formula	symmetry	case	method	remark	result	measured
In$_2$Ga$_3$BP$_6$	Pmm2	-	BEEF-vdW	-	mean electron mass 0.37 electron masses	-
MgZr$_3$Au$_2$NiAl$_2$	Amm2	-	DFT (PBEsol)	-	elastic Debye temperature 330.8 K	-
SnTiO3	P21/m	+2.4% biaxial strain in the (010) plane	HSE06+BSE	-	binding energy of the lowest direct exciton 0.502 eV; energy of the lowest bright exciton 2.851 eV; refractive index at 589 nm with excitons 2.510	-
Ti$_2$RuZn	P4/mmm	-2% [001] uniaxial strain	r2SCAN meta-GGA	-	lowest optical phonon at the zone centre (negative if imaginary) 159.8 cm⁻¹	-
MgZn$_2$S$_2$Te	Imm2	-	r2SCAN meta-GGA	-	volume 24 Å³ per atom	-
CaTiCu2	P4/mmm	-	DFT (PBEsol)	-	longitudinal speed of sound in a polycrystal 4.901 km/s; transverse speed of sound in a polycrystal 2.588 km/s; elastic Debye temperature 334.1 K	-
ordered Cs$_{0.4}$Li$_{0.6}$I	C2/m	P = 4 GPa	r2SCAN meta-GGA	-	volume 32 Å³ per atom	-
wurtzite cadmium(II) selenide	-	-	HSE06@PBE	-	calculated band gap 1.4 eV	band gap = 1.7 eV (bulk)
LiGeP	R3m	-	PET-OMat-S (machine-learned potential)	-	volume 19 Å³ per atom	-
Bi$_3$S$_3$O$_2$	I4/mmm	biaxially strained by +2.4% in the (001) plane	r2SCAN+D3(BJ)	without LO-TO splitting	top optical phonon 523 cm⁻¹	-
ordered Ga$_{0.2}$Al$_{0.8}$P	I$\bar{4}$m2	-	r2SCAN meta-GGA	-	lattice constant a 3.873 Å; lattice constant c 27.34 Å; density 2.693 g/cm³; mean distance to the nearest neighbour 2.370 Å	-
Sc$_3$Ag$_2$Zn	P4/mmm	same cell size and shape as Sc$_3$Ni$_2$Zn	r2SCAN meta-GGA	-	lowest optical phonon at the zone centre (negative if imaginary) 100.9 cm⁻¹	-
Bi$_2$Te$_2$Se	Immm	-	HSE06 hybrid DFT	-	calculated smallest direct gap 0.618 eV	Bi2Te2Se (R-3m): band gap = 0.3 eV (n-type)
Ni$_2$In$_3$	P$\bar{3}$m1	+0.8% [11$\bar{2}$0] uniaxial strain	mBEEF	-	density of states within about 0.2 eV of the Fermi level 0.316 states/eV per atom	-
ZnN$_6$	P2$_1$/c	-1.5% [010] uniaxial strain	PET-OMAD-S+D3(BJ) (machine-learned potential)	-	volume 13 Å³ per atom	-
ScIrRhGa	I$\bar{4}$m2	-	DFT (PBEsol)	-	volume 15 Å³ per atom	-
Na$_2$ScCl$_5$	P4/mmm	-	r2SCAN meta-GGA	doubtful	hole mass (harmonic mean over directions) 1.425 m_e	-
Ti4ZnInN2	P-6m2	-	SevenNet-0 (machine-learned potential)	-	lowest optical phonon at the zone centre (negative if imaginary) 63.50 cm⁻¹	-
ordered Mg$_{0.2}$Hg$_{0.4}$Zn$_{0.4}$S	R3m	-	HSE06 hybrid DFT	-	calculated band gap 1.7 eV	-
Cu$_3$AgCl$_4$	I$\bar{4}$2m	biaxially strained by -1.6% in the (001) plane	DFT-LDA	without LO-TO splitting	top optical phonon 268 cm⁻¹	-
ordered In$_{0.6}$Ga$_{0.4}$As$_{0.8}$P$_{0.2}$	Cm	-	r2SCAN+D3(BJ)	-	volume 25 Å³ per atom	-
ordered Zn$_{0.25}$Cd$_{0.75}$Te	R3m	-	HSE06 hybrid DFT	-	energy of formation -0.6 eV per atom	-
Hf2V3Pt	R-3m	-	DFT (PBEsol)	-	volume 16 Å³ per atom	-
ScCu$_4$In	F$\bar{4}$3m	+1.6% [001] uniaxial strain	HSE06 hybrid DFT	without LO-TO splitting	top optical phonon 289 cm⁻¹	-
Hg$_3$PI$_3$	Pm	-	PET-OMAD-S (machine-learned potential)	without LO-TO splitting	top optical phonon 336 cm⁻¹	-
Al$_2$BAs$_3$	I$\bar{4}$m2	biaxially strained by +0.75% in the (001) plane	DSH	-	calculated band gap 1.6 eV	-
Nb3TiCN3	P4mm	-	HSE06 hybrid DFT	doubtful: it includes the strain energy of another functional's geometry	energy of formation -1.1 eV per atom	-
ordered Mg$_{0.4}$Zn$_{0.6}$Se$_{0.8}$Te$_{0.2}$	Imm2	P = 2 GPa	r2SCAN meta-GGA	-	lowest optical phonon at the zone centre (negative if imaginary) 43.10 cm⁻¹; mean electronic relative permittivity 5.672; long-wavelength refractive index (mean over directions) 2.382	-
V$_2$CuSi	P4/mmm	-	HISS	-	lowest optical phonon at the zone centre (negative if imaginary) 193.5 cm⁻¹	-
Al$_2$Ga$_3$N$_3$O$_3$	Pmm2	-	r2SCAN+D3(BJ)	doubtful	hole mass (harmonic mean over directions) 2.309 m_e	-
HfSn$_2$S$_3$Se$_3$	P3m1	-	B1WC	-	calculated smallest direct gap 2.114 eV	-
Cu₂Ba₂STeSe	Cm	ε_biax = +1% in the (001) plane	M06-2X	-	calculated smallest direct gap 4.139 eV	-